Q: What does HSE06-D3(BJ)//r²SCAN+rVV10 give for the etch reaction ZnF2(s) + 2 PEt3(g) → ZnF2(PEt3)2(g) of bulk ZnF2 (P42/mnm) (remark: only r2SCAN+rVV10 has a lab check's verdict)?
A: The ΔE_overall per atom removed is 0.31 eV.

Q: What does rev-vdW-DF2//r²SCAN+rVV10 give for the etch reaction CuCl2(s) + 2 PF3(g) → CuCl2(PF3)2(g) of CuCl2 bulk phase (C2/m) (remark: only r2SCAN+rVV10 has a lab check's verdict)?
A: The ΔE_overall per atom removed is 0.70 eV.

Q: What does HSE06-D3(BJ)//r²SCAN+rVV10 give for the etch reaction CaF2(s) + pyridine(g) → CaF2(py)(g) (py = pyridine) of CaF2 bulk phase (Fm-3m) (remark: only r2SCAN+rVV10 has a lab check's verdict)?
A: The ΔE_overall per atom removed is 3.45 eV.

Q: What does HSE06-D3(BJ)//r²SCAN+rVV10 give for the reaction Zr* + 4 F* + pyridine(g) → Zr vacancy + ZrF4(py)(g) (py = pyridine) at a top Zr atom (originally bonded to 6 F) on amorphous-state ZrF4 (1.39 nm² cell) (remark: not checked against measurements; one site of one small amorphous model)?
A: The ΔE_overall per atom removed is 1.67 eV.